When Ca₃SeO₆ (R3̄) is calculated with r2SCAN meta-GGA, the m_e* is 0.69 mₑ. When La2YCu3O6 (C2/m) (+1.5% biaxial strain in the (001) plane) is calculated with DFT (PBEsol) (remark: doubtful), the m_e* is 0.73 mₑ. We ran mBJ on Ag₂HfTeO₆ (Fm3̄m) (remark: doubtful) and found that its m_e* is 0.45 mₑ. When ordered Ba₀.₂₅Ca₀.₇₅Se (I4/mmm) is calculated with r2SCAN meta-GGA, the m_e* is 0.42 mₑ. When InGaZnO₄ (R3m) (+3% biaxial (112̄0) strain at constant perpendicular cell length) is calculated with BLYP, the m_e* is 0.13 mₑ. Experiment gives unstrained InGaZnO4 (amorphous) an electron mass of 0.34 m_e. We ran HSE12s on a sheet of Sn2SeTe (remark: doubtful) and found that its m_e* is 0.16 mₑ. We ran r2SCAN meta-GGA on TlF (Fm3̄m) and found that its m_e* is 0.29 mₑ. We ran DFT-LDA on Sn₂BiNbO₆ (R3) and found that its m_e* is 1.14 mₑ. When Ca2HfS4 (Pbam) is calculated with DFT (PBEsol), the m_e* is 0.51 mₑ. We ran AM05 on ordered Ga₀.₄Al₀.₆N (Imm2) (remark: doubtful) and found that its m_e* is 0.37 mₑ. We ran DFT (PBEsol) on K₃Na₂AuO₂Te (P4̄m2) and found that its m_e* is 1.11 mₑ. When SbCl5 (P63/mmc) is calculated with HSE06+D3, the m_e* is 0.54 mₑ. We ran DFT-LDA on C₇H₄Br₂Se (P2₁/m) (remark: doubtful) and found that its m_e* is 1.33 mₑ. When AlGaS2Te (Pmm2) (+4.5% shear strain between [100] and [001]) is calculated with r2SCAN+rVV10 (remark: doubtful), the m_e* is 0.53 mₑ. When ordered ZnSe₀.₂₅S₀.₂₅Te₀.₅ (Ama2) is calculated with EV93, the m_e* is 0.15 mₑ. When 1T-HfSe₂ (+3% strain along the [0001] axis, no transverse cell relaxation) is calculated with r2SCAN+D3(BJ), the m_e* is 0.49 mₑ. We ran DFT (PBEsol) on Ba₂SnTe₃ (C2/c) (-0.75% isotropic strain within the (001) plane) (remark: doubtful) and found that its m_e* is 0.52 mₑ. We ran r2SCAN meta-GGA on K4F3Br (Pmmm) and found that its m_e* is 0.51 mₑ. When Sr₂BaAsPO₈ (R3m) is calculated with DFT (PBEsol), the m_e* is 0.48 mₑ. When K₂CaTa₂O₇ (I4/mmm) is calculated with DFT (PBEsol), the m_e* is 0.42 mₑ. We ran r2SCAN+D3(BJ) on C₄H₁₀NO₅Re (Pca2₁) (P = 2 GPa) and found that its m_e* is 6.91 mₑ. We ran r2SCAN+D3(BJ)-ATM on Cs2K3AuO2Te (P-4m2) (on the lattice of K3Rb2AuO2Te) and found that its m_e* is 1.14 mₑ. We ran DFT-LDA on Sc₂H₂FBr₃ (P3m1) and found that its m_e* is 2.88 mₑ. When TeAsI (P2₁/m) (-1.2% isotropic strain within the (100) plane) is calculated with rev-vdW-DF2, the m_e* is 0.20 mₑ. We ran optPBE-vdW on cinnabar (HgS) (P3₂21) (P = 1 GPa) and found that its m_e* is 0.73 mₑ. Measurements on HgS (zinc blende, F-43m) at ambient pressure find an electron mass of 0.05 m_e. We ran r2SCAN+rVV10+SOC on CsCuF₆ (R3̄) (keeping the CsAuF₆ lattice) (remark: doubtful) and found that its m_e* is 3.92 mₑ. When Mg6SnO8 (Fm-3m) (-1.5% biaxial strain in the (001) plane) is calculated with DFT (PBEsol), the m_e* is 0.34 mₑ. When C₃H₅NSe₂ (P1̄) (keeping the C₃H₅NS₂ lattice) is calculated with r2SCAN+D3(BJ) (remark: doubtful), the m_e* is 3.09 mₑ. We ran mBEEF on ScAgSe₂ (P3̄m1) (+1.5% isotropic strain within the (101̄0) plane) (remark: doubtful) and found that its m_e* is 0.52 mₑ. We ran DFT-LDA on ordered AuTe₀.₂₅Se₀.₂₅S₁.₅ (P1) and found that its m_e* is 0.94 mₑ. We ran r2SCAN meta-GGA on Li2CuSbS4 (Pc) and found that its m_e* is 0.43 mₑ. We ran r2SCAN meta-GGA on Cr₂P₂O₇ (P2₁/c) (keeping the Co₂P₂O₇ lattice) (remark: doubtful) and found that its m_e* is 2.58 mₑ.